1. MgZrTiO5 (C2/m, #12): GGA-PBEsol (remark: doubtful) mh* (harmonic average over directions) 1.694 m_e
2. AuAg3In (R3m), (11-20) surface, 7.4 Å film: GGA-PBEsol density of states within about 0.2 eV of the Fermi energy 0.274 states/eV per atom
3. Co2Pt(100) surface (C2/m, #12), 3.9 Å film: r²SCAN density of states within about 0.2 eV of the Fermi energy 0.851 states/eV per atom, spin polarisation in the vicinity of the Fermi level -62.18 %, largest single-site spin moment (m_max) 2.221 μ_B
4. Sr2Pd6Sn (C2/m): r²SCAN incompressibility 97 GPa
5. titanium(11-20) surface (R-3m, #166), 7.2 Å film: HSE density of states within about 0.2 eV of the Fermi energy 0.556 states/eV per atom
6. BeHgGeSe4 (I-4), Si substituting for Ge, 1 in 5: r²SCAN theoretical largest energy gap near the Fermi level 1.322 eV, theoretical highest occupied to lowest unoccupied eigenvalue gap 1.322 eV
7. enargite-type copper(I) tetrathiophosphate, substitutional Fe impurity at the P site (FeP), 1 in 4: r²SCAN energy of substitution 0.02 eV
8. CeIr2Ge2 (P4/nmm), (100) surface, 8.4 Å film: SOGGA (remark: doubtful: it includes the strain energy of another functional's geometry) surface energy γ 1.69 J/m2